Ru(0001) slab with an ordered (2×2) overlayer of O adatoms in threefold hcp positions (¼ monolayer), N atom (in FN; bonded to F, and to 3 Ru of the surface) of reacted NF3 (split into FN (on Ru) and 2 × F (on Ru)), at a coverage of 0.99/nm²
functional: r²SCAN+rVV10
remark: other products may be lower
bond length N-F: 1.40 Å
shortest bond length N-Ru (to the surface): 1.97 Å
longest bond length N-Ru (to the surface): 1.99 Å
height above the adsorbate-free surface's top heavy atom: 0.1 Å